DFT results

At the PBE level, the (11-20) facet of CSi3 (space group P3m1) (3.4 Å film) shows a calculated band gap of 0.17 eV.

According to HSE06, the (11-20) facet of ScGaN2 (space group P3m1) (8.4 Å film) has a calculated band gap of 2.84 eV.

According to HSE06, Pb2HfSnO6 (space group P4mm) has a calculated band gap of 3.56 eV.

At the HSE06 level, SnGeS4 (space group P2/m) shows a calculated band gap of 1.63 eV.

According to PBE, AlIn5N3P3 (space group P31m) has a calculated band gap of 0.00 eV.

According to PBE, the (100) facet of FeMoAs2 (space group Pmn21) (10.0 Å film) has a calculated band gap of 0.00 eV.

According to HSE06, ScInGa2O6 (space group R3) has a calculated band gap of 4.51 eV.

At the PBE level, CdZn2O3 (space group Imm2) shows a calculated band gap of 0.16 eV.